Simulation summary

Formula, System, Method, Remark, Result
bare Ru(0001) surface, "N atom (bonded to N and O, and to Ru of the surface) of intact adsorbed N2O, adsorption density 0.99 nm⁻²", RPBE ΔSCF on r2SCAN+rVV10 geometries, "not checked against measurements; at best metastable, as a reacted form is lower", "core-level N 1s binding-energy shift (relative to N bonded to N and O in gaseous N2O, after adding the adsorbate-free surface's work function) -8.21 eV"
the reaction Ir(MeCp)(cod)* → Ir(cyclo[C(CH2)CHCHCHCH])(cod)* + H* on Ir(111) precovered with 1.2 (MeCp) per nm², "1.61 nm² cell, cod: 1,5-cyclooctadiene", harmonic transition-state theory on RPBE//rev-vdW-DF2, "any barrier to entering the layer is left out; may be too fast, as any rise to the separated fragments isn't counted", "log10 of the probability of reaction per impinging gas molecule at 300 °C, provided the layer does not block it -18.7"
amorphous form of InGaZnO₄, "O atom (bonded to 2 In, 1 Ga and 1 Zn; 3.26 Å from the defect) at interstitial H (charge -1; as a hydroxyl; nearest metals Zn at 2.2 Å, Ga at 2.2 Å, Ga at 2.6 Å, Zn at 2.8 Å and In at 3.1 Å)", r2SCAN meta-GGA, "such values missed their lab check; a learned potential made the glass; metals trap two of the electrons, and in HSE06 such forms are almost never as stable as charge +1; includes a lasting rearrangement of the glass", ¹⁷O quadrupole coupling constant (C_Q) -3.26 MHz; asymmetry parameter of the nuclear quadrupole interaction 0.47
amorphous In-Ga-Zn oxide (In:Ga:Zn = 10:1:1), "O atom (bonded to 3 In and 1 Zn; 3.14 Å from the defect) at interstitial H (charge -1; as a hydroxyl; nearest metals In at 2.5 Å, In at 2.6 Å, In at 2.8 Å, In at 2.8 Å and Zn at 3.4 Å)", LAK on r2SCAN geometries, "such values missed their lab check; a learned potential made the glass; it may ionize in a larger cell; metals trap two of the electrons, and in HSE06 such forms are almost never as stable as charge +1", ¹⁷O quadrupole coupling constant (C_Q) 2.01 MHz
(0001) surface of β-Si₃N₄ with 6.0 OH and 6.0 NH groups per square nanometre, "reaction N-H* + HfCl4 → N-HfCl3* + HCl, surface cell area 1.50 nm²", rev-vdW-DF2//r2SCAN+rVV10, r2SCAN+rVV10 missed its lab check on barriers; a higher saddle may lie on the way; a lower path may exist; other bonds change too; the slab has a lower form, transition-state energy relative to the separated reactants 1.31 eV
isolated neutral O–Cs diatomic system, "lowest state found, E(AB) − E(A) − E(B)", scalar-relativistic ωB97M-V, not checked against measurements, potential energy of interaction with the atoms 0.2 Å apart 7990.5 eV; potential energy of interaction with the atoms 0.25 Å apart 4922.5 eV; potential energy of interaction with the atoms 0.3 Å apart 3253.2 eV; potential energy of interaction with the atoms 0.35 Å apart 2269.2 eV; potential energy of interaction with the atoms 0.4 Å apart 1627.9 eV; potential energy of interaction with the atoms 0.45 Å apart 1181.3 eV
dissociation of adsorbed Al(N(CH₃)₂)F₂ into adsorbed AlF₂ and adsorbed N(CH₃)₂ on Al/Ir-terminated IrAl(110), -, harmonic transition-state theory on rev-vdW-DF2, this method missed its lab check on barriers, "log10 of the forward rate constant in s⁻¹ at 200 °C 3.5; log10 of the forward rate constant in s⁻¹ at 300 °C 5.1; log10 of the forward rate constant in s⁻¹ at 400 °C 6.3; log10 of the reverse rate constant in s⁻¹ at 300 °C, per site at unit coverages 8.0; log10 γ at 300 °C, γ = reaction probability per gas-surface collision 0.0"
sphalerite-type Al₀.₇₅Sc₀.₂₅N with 18.8% Zn occupancy of the cation sites and a compensating vacancy fraction of 6.25% on the N sites, "relaxed lattice parameters and positions (zero stress), one Al₂₇Sc₁₂Zn₉N₄₅ SQS, no configurational averaging", r2SCAN+rVV10, not checked against measurements, "energy difference from the wurtzite phase, E − E_wurtzite 94.4 meV per formula unit"
"non-crystalline In-Ga-Zn oxide with In, Ga and Zn in a 4:2:3 molar ratio", -, HSE06 hybrid DFT, "a learned potential made the glass; this method's gaps are too narrow, to judge by measurements; larger cells give narrower gaps", theoretical gap with band-tail states included 2.21 eV
gas-phase dissociative ionization e⁻ + TaCl(OEt) → Ta(OEt) + Cl⁺ + 2 e⁻, -, PBE0-D3(BJ)//ωB97X-D3(BJ), not checked against measurements; a ground state's spin is unsure, 0 K thermochemical limit for the reaction 18.40 eV
non-crystalline HfO₂ with 6.7 surface OH groups per square nanometer, "reaction [C4H9S]* + HfI4 → I* + [C4H9S]HfI3 at a full inhibitor layer of butanethiol (bound by BuSH + OH* → C4H9S* + H2O; 3.3 per nm²), less one molecule per cell,, lateral cell area 1.19 nm², under 10 Pa of gas", transition-state theory on rev-vdW-DF2//r2SCAN+rVV10, "not checked against measurements; from a constrained structure, not a true saddle; in the adsorbed product the ligand only bridges to the surface; one patch of a glass that a learned potential made; with estimated vibrations", "log10 of the net turnover frequency in s⁻¹ at 150 °C, neglecting competing reactions 2.9; log10 of the net turnover frequency in s⁻¹ at 250 °C, neglecting competing reactions 3.8; log10 of the net turnover frequency in s⁻¹ at 350 °C, neglecting competing reactions 3.8"
NH₂N/Ni(111), -, RPBE//rev-vdW-DF2, the same calculation in rev-vdW-DF2 missed its lab check, ΔEf [NH₃(g)/H₂(g) reference] 1.82 eV
alpha-cristobalite SiO₂ (101) surface carrying 4.9 × 10¹⁴ single silanols/cm², "gain peak (mostly the O-H stretch of hydrogen-bonded OH bonded to Si; the higher in wavenumber of 2 such) in the infrared difference spectrum (after less before, reacting groups only, field normal to the surface, 20 cm-1 line width) of the step O-H* + Mo(NtBu)2(NMe2)2 → O-Mo(NtBu)2(NMe2)* + HNMe2, 1.6 nm² surface cell", r2SCAN+rVV10, not checked against measurements; the product may have lower forms, "integrated absorption intensity A gained per cell, as for one IR line of equal height 18 km/mol"
amorphous carbon-doped silicon oxide (SiCOH) with a methyl/Si molar ratio of unity (represented by Si₂₂C₂₂O₃₃H₆₆), "one CH4 molecule, at rest in the deepest energy well of a single cell, centered 2.64 Å from the closest atom of the undisturbed matrix, with a closest H–H contact of 2.31 Å", r2SCAN+rVV10, the glass is a bond-switching model, QTAIM charge of the molecule -0.01 e; internuclear distance of the longest bond in the molecule 1.093 Å; Δr_max of the host atoms 0.32 Å; energy cost of deforming the glass 0.02 eV
magnesium adatom on free-standing monolayer hexagonal BN, -, rev-vdW-DF2, the conduction band edge is a weakly bound state; such values missed their lab check, E_CBM - E(0/1+) 4.02 eV
splitting of the silicon–hydrogen bond of Si(OSiH₃)₃–H (a cluster mimicking the native oxide film on silicon) by OH⁻ in water, "associative pathway, 3 additional explicit waters, etchant concentration 1 mol/L", ωB97M-V/SMD//B3LYP-D4, this method missed its lab check, "free energy of the pre-reaction complex with respect to the isolated reactants at 25 °C 38.3 kJ mol⁻¹; G(TS1) − G(separated reactants) for Si–O bond formation with H transfer at 25 °C 41.0 kJ mol⁻¹; G(first intermediate, adduct) − G(separated reactants) at 25 °C 1.1 kJ mol⁻¹; Gibbs free energy of TS2 (Si–H bond cleavage) relative to the separated reactants at 25 °C 46.2 kJ mol⁻¹; G(INT2) − G(separated reactants) at 25 °C (bond broken, new group on the center) 23.8 kJ mol⁻¹; free energy at 25 °C of the third activated complex (2 hydrogen transfers) with the separated reactants taken as zero 29.2 kJ mol⁻¹"
amorphous Ga-Zn oxide (Ga:Zn = 2:1), "O atom (bonded to 2 Ga; 2.81 Å from the defect) at an O vacancy (charge 0; the missing O was bonded to 3 Ga; nearest metals Ga at 1.6 Å, Ga at 1.7 Å, Ga at 2.4 Å, Ga at 2.8 Å and Zn at 3.1 Å)", LAK on r2SCAN geometries, such values missed their lab check; a learned potential made the glass; includes a lasting rearrangement of the glass, ¹⁷O quadrupole coupling constant (C_Q) -4.92 MHz
bare TiSi₂ (C54) (001), "reaction AcOH → C2H3O2* + H* (by C-H scission; AcOH = acetic acid), surface cell area 1.57 nm²", rev-vdW-DF2//r2SCAN+rVV10, r2SCAN+rVV10 missed its lab check on barriers; the slab has a lower form, transition-state energy relative to the separated reactants -0.41 eV
pristine W(110), "reaction Si2Cl6 → Si2Cl6* (between the inhibitors) at a full inhibitor layer of (dimethylamino)trimethylsilane (bound by SiMe3(NMe2) → SiC5H14N* + ½ H2; 2.0 per nm²), surface cell area 1.48 nm²", rev-vdW-DF2//r2SCAN+rVV10, "not checked against measurements; other bonds change too; the inhibitors move aside, over an unknown barrier", "reaction energy before product desorption, relative to the separated reactants -1.65 eV"
H-terminated Si(001)-2×1 (except at the reaction site), "reaction Ga(C2H5)2* → GaH(C2H5)* + C2H4(g) (β-hydride elimination; the group's β H atom goes to the Ga atom that bore the alkyl) at the two atoms of one dimer (Si-Ga(C2H5)2 and Si-H), cell area 2.36 nm²", HSE06-D3(BJ)//r2SCAN+rVV10 with a ωB97M-V cluster correction, not checked against measurements; the products lie above the transition state; the saddle covers only part of the step, activation barrier (from the start of the path) 1.54 eV; maximum rise in energy from any state to a later one on the full reaction and desorption profile 1.54 eV
a-SiCN:H with 39 at.% H (modeled as Si₃₆N₂₂C₂₈H₅₄), "one Xe atom, bottleneck of one cell, d(center–nearest atom) = 0.98 Å in the unperturbed host, guest–host d_min = 2.59 Å for Xe···H", r2SCAN+rVV10, the glass is a bond-switching model, jump distance 4.7 Å; largest net atomic displacement in the glass network on barrier crossing 2.1 Å; single-hop migration barrier from the shallower site (coarser settings) 1.11 eV; ΔE‡ for that one hop from the deeper to the shallower site (coarser settings) 1.49 eV
gas-phase dissociative ionization e⁻ + Ir(C5Me5)(CO)2 → Ir(CO)2⁺ + C5Me5 + 2 e⁻, -, B2GP-PLYP-D3(BJ)//ωB97X-D3(BJ), not checked against measurements; a ground state's spin is unsure, 0 K thermochemical limit for the reaction 13.10 eV
reaction NbF₅(g) + SiHCl₃(g) → Nb(SiCl₃)F₄(g) + HF(g), -, CCSD(T)//ωB97X-D3(BJ), not checked against measurements, heat of reaction ΔH at 298 K 159.1 kJ mol⁻¹
monoclinic HfO₂ of space group P21/c doped with Al at a 6.25% cation-site fraction and F at a 3.12% anion-site fraction, "relaxed lattice parameters and positions (zero stress), one Hf₃₀Al₂O₆₂F₂ SQS, no configurational averaging", HSE06 on r2SCAN+rVV10 geometries, not checked against measurements, energy relative to the polar orthorhombic Pca2_1 phase -69.0 meV per formula unit